Simulation summary

Formula  Space group  Case  Functional  Remark  Result
MgSb₂  P2₁/m  (001) surface, t_film = 8.4 Å  DFT (PBEsol)  -  N(E) within ~0.2 eV of E_F 0.401 states/eV per atom
B27 TiSi  -  -  DFT (PBE)  -  N(E) within ~0.2 eV of E_F 0.299 states/eV per atom
GaSe  P6₃/mmc  -  DFT (PBE)  -  N(E) within ~0.2 eV of E_F 0.327 states/eV per atom
MoPI  P63mc  sheet, 2 layers  r2SCAN meta-GGA  -  N(E) within ~0.2 eV of E_F 0.489 states/eV per atom
PdBi  P6₃/mmc  (10-10) surface, t_film = 7.4 Å  DFT (PBEsol)  -  N(E) within ~0.2 eV of E_F 0.791 states/eV per atom
PtFe₃  -  (111) slab, approximately 9 Å thick  DFT (PBE)  -  N(E) within ~0.2 eV of E_F 1.213 states/eV per atom; spin polarization near the Fermi level -76.88 %; maximum spin magnetic moment on a single atom 2.854 μB
IrNiSi2  Pmm2  -  DFT (PBEsol)  -  N(E) within ~0.2 eV of E_F 0.286 states/eV per atom; average band velocity magnitude at E_F 5.420 10⁵ m/s
GaSb  -  (100) slab, about 11 Å thick, with phosphorus in place of the outermost antimony  vdW-DF-cx  -  N(E) within ~0.2 eV of E_F 0.453 states/eV per atom
Ta  Im-3m  (110) surface, t_film = 11.6 Å  DFT-LDA  -  N(E) within ~0.2 eV of E_F 1.353 states/eV per atom
W5Mo  Cmmm  (010) surface, 4.5 Å film  DFT (PBE)  -  N(E) within ~0.2 eV of E_F 1.029 states/eV per atom
CuAl₂  -  (101) slab, about 8 Å thick, with ruthenium in place of the outermost copper  DFT (PBEsol)  doubtful  N(E) within ~0.2 eV of E_F 0.428 states/eV per atom
FeSb₂  Pnnm  -  DFT (PBE)  doubtful  N(E) within ~0.2 eV of E_F 0.447 states/eV per atom
TiNbO4  I-4m2  (100) surface, 3.9 Å film  DFT-LDA  -  N(E) within ~0.2 eV of E_F 0.391 states/eV per atom
TaTiHfN₃  P3m1  -  r2SCAN meta-GGA  -  N(E) within ~0.2 eV of E_F 0.359 states/eV per atom
Cu₃Ni₂  I4/mmm  (110) surface, t_film = 3.5 Å  DFT (PBEsol)  -  N(E) within ~0.2 eV of E_F 1.218 states/eV per atom; spin polarization near the Fermi level -65.06 %; maximum spin magnetic moment on a single atom 0.456 μB
Mo₂W₃  Fmmm  (010) surface, t_film = 6.8 Å  r2SCAN meta-GGA  -  N(E) within ~0.2 eV of E_F 0.854 states/eV per atom
B19 IrMo  -  (110) surface, t_film = 8.2 Å  DFT (PBE)  -  N(E) within ~0.2 eV of E_F 0.972 states/eV per atom
HfZrN₂  P4/mmm  (110) surface, t_film = 6.8 Å  r2SCAN meta-GGA  doubtful  N(E) within ~0.2 eV of E_F 0.346 states/eV per atom
Ti  -  (0001) slab, approximately 9 Å thick  WC  -  N(E) within ~0.2 eV of E_F 1.730 states/eV per atom
monoclinic CoGe  C2/m  (100) surface, 11.4 Å film  DFT (PBE)  -  N(E) within ~0.2 eV of E_F 0.716 states/eV per atom
NiCo₂Mo₂  I4/mmm  (110) surface, t_film = 3.7 Å  DFT-LDA  -  N(E) within ~0.2 eV of E_F 1.406 states/eV per atom; spin polarization near the Fermi level -46.17 %; maximum spin magnetic moment on a single atom 1.301 μB
Co₆NbGe₆  P6/mmm  (10-11) surface, t_film = 3.7 Å  DFT (PBE)  -  N(E) within ~0.2 eV of E_F 0.900 states/eV per atom
Fe₃Mn  P-6m2  -  DFT-LDA  -  N(E) within ~0.2 eV of E_F 1.190 states/eV per atom; average band velocity magnitude at E_F 3.322 10⁵ m/s
Nb  -  (110) slab, approximately 12 Å thick  DFT (PBEsol)  -  N(E) within ~0.2 eV of E_F 1.425 states/eV per atom
MoW₃  R-3m  (0001) surface, t_film = 3.7 Å  DFT (PBE)  -  N(E) within ~0.2 eV of E_F 1.056 states/eV per atom
CoNiSi4  P4/mmm  (101) surface, 12.4 Å film  DFT (PBEsol)  -  N(E) within ~0.2 eV of E_F 0.270 states/eV per atom
Ru₂TaTi  Fm-3m  (110) surface, t_film = 4.4 Å  DFT (PBEsol)  doubtful  N(E) within ~0.2 eV of E_F 0.808 states/eV per atom
PtLi  P-6m2  (11-20) surface, t_film = 8.3 Å  DFT (PBE)  -  N(E) within ~0.2 eV of E_F 0.534 states/eV per atom
NiTiSi₄  R-3m  -  DFT (PBE)  -  N(E) within ~0.2 eV of E_F 0.342 states/eV per atom
Li2MgAg4Zn  R-3m  (10-10) surface, 5.3 Å film  DFT (PBE)  doubtful  N(E) within ~0.2 eV of E_F 0.423 states/eV per atom
Al₂RhCo  P4/mmm  (110) surface, t_film = 10.4 Å  optB88-vdW  -  N(E) within ~0.2 eV of E_F 0.532 states/eV per atom; spin polarization near the Fermi level -3.74 %; maximum spin magnetic moment on a single atom 0.150 μB
AgSe  F-43m  (110) surface, 10.3 Å film  DFT (PBE)  -  N(E) within ~0.2 eV of E_F 0.876 states/eV per atom